r²SCAN gives ScPtIn5 [P4/mmm] a field gradient Vzz (Sc) of -0.28 ×10²¹ V/m², a field gradient's asymmetry (Sc) of 0.00, a quadrupole coupling size (Sc) of 1.47 MHz and a highest NQR line (Sc) of 0.314 MHz. r2SCAN+rVV10 predicts that BaSe2 [C2/c] has a field gradient Vzz (Ba) of -3.01 ×10²¹ V/m², a field gradient's asymmetry (Ba) of 0.41, a quadrupole coupling size (Ba) of 17.2 MHz, a highest NQR line (Ba) of 8.82 MHz, a field gradient Vzz (Se) of 58.3 ×10²¹ V/m² and a field gradient's asymmetry (Se) of 0.10. r2SCAN+rVV10 gives Cs2TiS3 [Cmcm] a field gradient Vzz (Cs) of -5.92 ×10²¹ V/m², a field gradient's asymmetry (Cs) of 0.74, a quadrupole coupling size (Cs) of 0.491 MHz, a highest NQR line (Cs) of 0.099 MHz, a field gradient Vzz (Ti) of -1.26 ×10²¹ V/m² and a field gradient's asymmetry (Ti) of 0.95. r2SCAN+rVV10 gives trigonal TiLiRbCl6 [P312] a field gradient Vzz (Rb) of -3.38 ×10²¹ V/m², a field gradient's asymmetry (Rb) of 0.00, a quadrupole coupling size (Rb) of 10.9 MHz, a highest NQR line (Rb) of 5.46 MHz, a field gradient Vzz (Li) of 0.00 ×10²¹ V/m² and a field gradient Vzz (Ti) of -0.25 ×10²¹ V/m².